Simulation summary

Calculations on Zr4CN3 (R-3m) with revPBE yield a density of states within about 0.2 eV of the Fermi energy of 0.297 states/eV per atom. Calculations on SrLaMn3O7 (strontium lanthanum manganese oxide) (P2_1) with PBE+U yield a cell volume per atom of 14.6 Å3/atom. With Stillinger-Weber (force field), we obtain for ordered Hg0.5Zn0.5Te (P6_3mc) a K_0 of 48 GPa. Calculations on MnFePt2 intermetallic (Pmmm) with PBEsol yield a lattice constant a of 2.725 Å, a cell parameter along the b axis of 3.662 Å, a c of 5.447 Å, a density of 15.30 g/cm3 and an average nearest-neighbor distance ⟨d_NN⟩ of 2.654 Å. Calculations on HfWO2 (P-6) with LDA (remark: doubtful: it includes the strain energy of another functional's geometry) yield a ΔE_f of -1.75 eV atom⁻¹. With LDA, we obtain for Pb8S2Se3Te3 (Pmm2) (+2% uniaxial strain along [001]) a cell volume per atom of 29.1 Å3/atom. Calculations on ordered W0.5Mo0.5O2 (Cm) (at 3 GPa) with PBE+D3(BJ) yield a cell volume per atom of 11.0 Å3/atom. Calculations on GaBPAs (P3m1) (-1.6% biaxial strain in the (0001) plane) with r²SCAN yield a strain perpendicular to the (0001) plane of 0.452 %. With WC, we obtain for GaAlNAs (P3m1) (-3% biaxial strain in the (0001) plane) a density of states within about 0.2 eV of the Fermi energy of 0.191 states/eV per atom. With SevenNet-l3i5 (machine-learned potential), we obtain for SnPbZrNbO6 (Imm2) a cell volume per atom of 14.6 Å3/atom. Calculations on potassium cobalt trifluoride (P4/mmm) (-3% uniaxial strain along [100]) with r²SCAN yield a magnetic moment of 0.00 μB per atom. With GW (G₀W₀@PBE), we obtain for AlSb (F-43m) a calculated energy band gap of 1.73 eV. In experiments on it, the band gap is 1.62 eV (300 K).